Computed values

Within r2SCAN+rVV10, ZrMnCoGe [F-43m] (-1.5% biaxial strain in the (001) plane) is found to have an energy relative to the unstrained structure of 7.458 meV per atom and a ⟨σ$_∥$⟩ (tension positive) of -6.037 GPa.

Within r2SCAN, CdSiP2 [I-42d] (+2.4% uniaxial strain along [110]) is found to have an energy relative to the unstrained structure of 3.848 meV per atom and an applied uniaxial stress (σ > 0 for tension) of 2.378 GPa.

Within MS1, CdZn$_3$S$_4$ [Amm2] (biaxially strained by +1.6% in the (001) plane) is found to have an energy relative to the unstrained structure of 2.549 meV per atom and a ⟨σ$_∥$⟩ (tension positive) of 1.127 GPa.

InGaAl2P4 [Cm] (-1.5% biaxial strain in the (001) plane) was studied in MACE-MPA-0+D3(BJ) (machine-learned potential), where its energy relative to the unstrained structure equals 4.102 meV per atom and its ⟨σ$_∥$⟩ (tension positive) equals -2.033 GPa.

Within PET-OMAD-S (machine-learned potential), BePbSb$_2$ [I$\bar{4}$2d] (biaxially strained by +2% in the (100) plane) is found to have an energy relative to the unstrained structure of 3.893 meV per atom and a ⟨σ$_∥$⟩ (tension positive) of 1.069 GPa.

Ga$_2$Al$_3$P$_3$As$_2$ [R3m] (+1% biaxial strain parallel to (0001), zero out-of-plane strain) was studied in GFN1-xTB (tight binding), where its energy relative to the unstrained structure equals 2.158 meV per atom and its ⟨σ$_∥$⟩ (tension positive) equals 1.519 GPa.

Within r2SCAN, sphalerite-type cadmium telluride (under +3.38% shear between [001] and [110]) is found to have an energy relative to the unstrained structure of 2.496 meV per atom and a shear stress component of 0.671 GPa.

Within PET-OMat-S (machine-learned potential), FeSi2 [P4/mmm] (-0.8% biaxial strain in the (001) plane) is found to have an energy relative to the unstrained structure of 1.911 meV per atom and a ⟨σ$_∥$⟩ (tension positive) of -3.114 GPa.